Simulation summary

formula, space group, theory, electron effective mass m* [m_e]
Cs2SrCaSb2, P-4m2, r²SCAN+rVV10, 0.33